First-principles data

| Compound | Space group | Case | Functional | Remark | Result |
|---|---|---|---|---|---|
| reactant complex (RC) of the silylation CoCl2(g) + Si2H6(g) → Co(SiH3)Cl(g) + SiH3Cl(g) | - | quartet | ωB97X-D3(BJ) | - | integrated spin density on the atoms of reactant 1 2.88 |
| SiHCl3* → SiCl3* + H* step on PtSi(011) with Si termination, axes b < a < c, and 6.3 Cl per nm² preadsorbed | - | 1.58 nm² cell | harmonic transition-state theory on optB88-vdW//rev-vdW-DF2 | the same calculation in rev-vdW-DF2 missed its lab check on clean surfaces' barriers; the surface itself rearranges; may be too fast, as any rise to the separated fragments isn't counted | log10 kf(200 °C) in s⁻¹ -3.7; log10 kf(300 °C) in s⁻¹ -1.1; log10 kf(400 °C) in s⁻¹ 0.8; log10(reaction probability per collision from the gas) at 300 °C, site blocking by the layer ignored -13.5 |
| otherwise hydrogen-covered germanium (001)-(2×1) surface | - | reaction SiCl4(g) → SiCl3* + Cl* (dissociative adsorption; SiCl3 goes to the Ge atom and Cl to the Sn atom) at neighbouring atoms of two dimers in one row (bare Ge and bare Sn), 2.56 nm² cell | HSE06-D3(BJ)//r2SCAN+rVV10 | r2SCAN+rVV10 missed its lab check on barriers; a lower path may exist | activation barrier from the adsorbed state 0.56 eV; transition-state energy relative to the separated reactants -0.09 eV; Ea,rev (from an intermediate) 1.96 eV; effective energy barrier (largest climb from any state to any later state on the path) 0.56 eV |
| F-43m GaP with [Be_Ga] = 1.5×10²¹ cm⁻³ (6.25% of Ga sites) | - | periodic array of neutral dopants, at the undoped r2SCAN lattice, no spin-orbit coupling | HSE06 on r2SCAN geometries | not checked against measurements | number of free holes per dopant atom 1; theoretical Eg (undoped host) 2.263 eV |
| clean C54 TiSi2(001) surface | - | Ti atom (bonded to 4 O, and to 2 Si of the surface) of intact adsorbed Ti(OiPr)4, coverage 0.64 per nm² | r2SCAN on r2SCAN+rVV10 geometries | the thin slab distorts; the surface is metastable, as it has a lower form | atoms-in-molecules (AIM) charge on Ti in the ground state 1.98 e; atoms-in-molecules (AIM) charge on Ti with the core vacancy present and its charge counted 1.61 e; screening electrons gained by the adsorbate with the core hole (Bader count, which overstates charge transfer) 1.18 |
| Ga2O3(s) | C2/m | etch reaction 1/2 Ga2O3(s) + 3 CH3SH(g) → Ga(SCH3)3(g) + 1.5 H2O(g) | r2SCAN+rVV10 | - | overall reaction energy per atom removed 0.74 eV |
| the aqueous cleavage of the Si-O bond of Si(OH)3-OAl(OH)2(H2O) (a cluster model of a silicate of Al) by H3PO4 | - | 3 further explicit waters, etchant at 1 mol/L, associative path | ωB97M-V/SMD//B3LYP-D4 | this method missed its lab check; the change with temperature is unreliable; the metal has fewer neighbors than in many solids, so may react far more easily than its film; the metal may hold too few waters; forms with a further bridge, which can be much lower, were left out | Gibbs free energy barrier at 160 °C (largest rise from the reactants or any preceding minimum) 72.9 kJ mol⁻¹; log10 k (Eyring, per bond, k in s⁻¹, 160 °C, 1 M etchant) 4.2 |
| gaseous Mn(OH)(hfac) | - | name: (hexafluoroacetylacetonato)(hydroxo)manganese | binary-encounter-Bethe (BEB) theory on G0W0 levels//ωB97X-D3(BJ) | not checked against measurements | total electron-impact ionization cross section at 70 eV 22.1 Å²; total electron-impact ionization cross section at 100 eV 23.3 Å²; total electron-impact ionization cross section at 200 eV 21.0 Å²; total electron-impact ionization cross section at 500 eV 13.8 Å²; total electron-impact ionization cross section at 1000 eV 8.74 Å² |
| one iodine atom incorporated substitutionally on the silicon sublattice of tetragonal MoSi2 at 2.3 Å below the Mo/Si-terminated (110) surface | - | - | rev-vdW-DF2 | - | h_I above the clean-surface top atomic plane -2.16 Å; distance of I from the ideal lattice position 0.11 Å; shortest d(I–Mo) 2.56 Å; shortest d(I–Si) 2.75 Å; I Bader charge -0.29 e; maximum host-atom displacement Δr_max 0.48 Å |
| MoP (molybdenum monophosphide) | P-6m2 | Sn impurity, rich limits set by the pure elements or spontaneous vacancies, ignoring other compounds | optB86b-vdW on r2SCAN geometries | the same calculation in r2SCAN missed its lab check | equilibrium activation energy Q for diffusion via P vacancies in the Mo-rich limit, measured from its lowest-energy site 3.81 eV; P-rich equilibrium activation enthalpy of diffusion via V_P, with its most stable site as the zero of energy 5.18 eV |
| YF3(010) | - | reaction YBr* + F* + SiBr4(g) → YBr2* + SiFBr3(g) at a top Y atom (originally bonded to 8 F), 1.66 nm² cell | ωB97M-V//r2SCAN+rVV10 | not checked against measurements | reaction energy of ligand uptake -0.52 eV |
| ZrN (zirconium(III) nitride) | Fm-3m | Os diffusion via vacancies, on N's site, paired with a vacancy of N | RPBE on r2SCAN geometries | not checked against measurements | solute–vacancy binding energy (positive = attractive) 0.04 eV |
| m-hafnium(IV) oxide | - | C substituting for O paired with Mg substituting for Hf, charge +1, spin 1/2, on the O site with 3 Hf at a mean 2.08 Å, about C1 symmetry, nucleus: O with 4 Hf at 2.12 to 2.27 Å and 1 O at 2.42 Å, 2.47 Å from the atom with the most spin | DD-PBE0 on HSE06 geometries | - | ¹⁷O isotropic hyperfine coupling constant -9.54 MHz; anisotropic ¹⁷O hyperfine coupling constant b (A∥ = a + 2b) -2.93 MHz; ¹⁷O NQCC -0.99 MHz; site spin magnetisation (Voronoi-cell integration) 0.021 electrons |
| wurtzite AlN with Si on 8.33% of the cation sites and C on 8.33% of the anion sites | - | stress-free, one quasi-random Al44Si4C4N44 cell, uniform polarization reversal through the layered hexagonal structure | LDA | not checked against measurements | polarization switching barrier 235.6 meV per formula unit; relative energy of the reversed state (initial state = 0, dopants not redistributed) 16.2 meV per formula unit; c-axis spontaneous polarization, half the polarization change on switching 139.4 μC/cm² |
| gaseous ZrH(vinyl)3 | - | name: hydridotrivinylzirconium | ωB97X-D3(BJ) | - | zero point energy (ZPE) 3.538 eV |
| monoclinic zirconium(IV) oxide | P21/c | N substituting for O paired with N substituting for O, in its lowest form at each charge | DD-r2SCAN | the spin is unsure; the supercell may bias an open shell's anisotropy; not checked against measurements | strain derivative of the defect formation energy, dE_f/dε, for biaxial tension in the (001) plane, q = +2, EF at the VBM -34 meV/%; dE_f/dε (uniaxial stress ∥ [100], tensile ε > 0, q = +2, EF = E_VBM) 8 meV/% |
| pristine GaN(10-10) | - | ordered monolayer of the phosphonic acid C11H26NO3P (R-PO(OH)2 → RPO3H* + H*, R = 11-aminoundecyl, H* on a surface anion), 2.43 molecules per nm², 2 per cell | BEEF-vdW on rev-vdW-DF2 geometries | not checked against measurements; protons moved, so the layer isn't quite the equation's product | per-molecule reaction energy ΔEr (from the uncoated surface and gaseous reactant, ΔEr < 0 favorable) -5.51 eV |
| dimerized Ge(100)-(2×1) with one terminal Ge-Br bond per dimer atom | - | etch step (*Ge)2(*GeBr)GeBr + H2O(g) → (*Ge)2GeBr(OH) + *GeHBr (H2O breaking the Ge-Ge dimer bond), 1.28 nm² cell | r2SCAN+rVV10 | - | Ge-O distance at the transition state (a bond that the reaction forms) 1.88 Å; Ge-H distance at the transition state (a bond that the reaction forms) 1.75 Å; scissile O–H bond length in the transition structure 1.24 Å; TS bond distance of the Ge–Ge bond cleaved in the reaction 3.68 Å; lower bound on the imaginary frequency of the transition state 713 cm-1 |
| dissociation step *CH3NCH → *CH3N + *CH on the (0001) facet of Ti5Si3 terminated by both Si and Ti | - | - | r2SCAN+rVV10//rev-vdW-DF2 | the same calculation in rev-vdW-DF2 missed its lab check; run without spin, with rev-vdW-DF2's change with spin added; the program warned about an electronic state | forward activation barrier from the adsorbed reactant 1.13 eV |
| cubic calcium difluoride | - | O substituting for F paired with a vacant F site, charge +1, C2v symmetry | PBEsol at r2SCAN's lattice | - | interatomic distance d_O–Ca from the defect O, averaged over 2 adjacent Ca atoms 2.294 Å |
| monoclinic (P21/c) Hf0.5Zr0.5O2 with Al on 6.25% of cation sites and Cl on 3.12% of anion sites | - | stress-free, one quasi-random Hf15Zr15Al2O62Cl2 cell | HSE06 | not checked against measurements | average high-frequency dielectric constant ε∞ 4.34 |
| β-Si3N4(0001) with 6.0 Si-H and 6.0 NH per nm² | - | etch step (*N)2(*NH)SiH + HF(g) + NH3(g) → (*N)(*NH)SiHF + *NH + NH3(g) (HF breaking the Si-N back bond (to *N), with NH3 as the proton's relay), 1.50 nm² cell | RPBE//r2SCAN+rVV10 | r2SCAN+rVV10 missed its lab check on barriers; a better way to the gas may need less | max(E_later − E_earlier) over all pairs of states on the reaction pathway, desorption included 1.25 eV |
| HfSiO4 | I41/amd | P on Si's site next to a vacancy of Hf, charge 0, spin 1/2, about C1 symmetry, nucleus: O with 1 Si at 1.70 Å and 1 Hf at 2.36 Å, with the most spin | DD-PBE0 on HSE06 geometries | this charge is never the stable one | ¹⁷O isotropic hyperfine coupling constant -41.1 MHz; anisotropic ¹⁷O hyperfine coupling constant b (A∥ = a + 2b) -132 MHz; ¹⁷O NQCC -15.0 MHz; site spin magnetisation (Voronoi-cell integration) 0.897 electrons |
| diamond (carbon) | - | substitutional Mo impurity, charge +1, spin 1/2, about C2v symmetry, nucleus: C with 4 C at 1.50 to 1.56 Å, 2.63 Å from the atom with the most spin, mean of 4 alike | r2SCAN on HSE06 geometries | - | site spin magnetisation (Voronoi-cell integration) 0.017 electrons |
| tetragonal P4mm BaTiO3 (001) grown on a SrO-terminated SrRuO3(001) bottom electrode and capped with a Pt(001) top electrode, in short circuit | - | 17 cation planes thick, ending in TiO2, cubic perovskite SrRuO3 and fcc Pt strained to fit the film, abrupt single-domain model, polarized away from the top interface | HSE06 band edges on the r2SCAN+rVV10 line-up | this method missed its lab check; sensitive to spin; a band edge is near the Fermi level in r2SCAN+rVV10, so carriers may spill into the film | electron barrier height for polarization directed away from the interface 0.77 eV; electron barrier height for polarization directed toward the interface 0.57 eV; EF − EV at the interface that the polarisation points away from 2.56 eV; hole Schottky barrier height with polarization pointing toward the interface 2.76 eV |
| Nb4N3 | I4/mmm | interstitial Cl, most stable site, Cl next to 6 Nb and 12 N, Cl taken from HCl with release of H2 | r2SCAN+rVV10 on rescaled r2SCAN geometries | not checked against measurements | dissolution energy neglecting zero-point vibrations 3.30 eV; dissolution energy with r2SCAN zero-point correction 3.31 eV |
| amorphous In-Ga oxide (In:Ga = 1:1) | - | O atom (bonded to 1 In and 2 Ga; 3.41 Å from the defect) at interstitial H (charge -1; as a hydroxyl; nearest metals Ga at 2.3 Å, Ga at 2.6 Å, In at 2.6 Å, Ga at 2.7 Å and In at 2.7 Å) | r²SCAN | such values missed their lab check; a learned potential made the glass; metals trap two of the electrons, and in HSE06 such forms are almost never as stable as charge +1; includes a lasting rearrangement of the glass | oxygen-17 quadrupolar coupling C_Q 5.81 MHz; EFG tensor asymmetry 0.35 |
| the gas-phase ligand exchange SiH2(CH3)(N(CH3)2) + BH3 → SiH3N(CH3)2 + BH2CH3 | - | - | r2SCAN-D4//ωB97X-D3(BJ) | not checked against measurements | ΔH‡(298 K) relative to separated reactants on the singlet surface 12.2 kJ mol⁻¹ |
| zinc blende GaN with Mg on 16.7% of the cation sites and Ge on 16.7% of the cation sites | - | stress-free, one quasi-random Ga32Mg8Ge8N48 cell | r²SCAN | not checked against measurements | relative energy with respect to the wurtzite phase 1.9 meV per formula unit |
| initially bare 4H-SiC(11-20) after adsorption of 18.6 Cl per nm² | - | reaction 1/2 Cl2(g) → Cl(surface), 1.07 nm² cell | HSE06//r2SCAN+rVV10 | r2SCAN+rVV10 missed its lab check on metals; a rebuilt layer, which a real surface needn't reach | coverage-averaged reaction energy, 0 → this coverage -1.33 eV; average reaction energy from 14.9 per nm² to this coverage 0.11 eV |
| gaseous Sc(NHMe)3 | - | name: tris(methylamido)scandium | ωB97M-V//ωB97X-D3(BJ) | - | positive-ion energy change on relaxing from the neutral's geometry -0.56 eV |
| the gas-phase oxidative addition Ru(PF3)4 + HCl → RuHCl(PF3)4 | - | - | ωB97X-D3(BJ) | - | atomic charge of Ru in the first reactant from Hirshfeld population analysis -0.05 e; second reactant's reacting Cl–H bond length 1.28 Å; MBO of the reacting Cl–H bond in reactant 2 0.99; Hirshfeld partial charge on the Cl atom of the second reactant -0.13 e |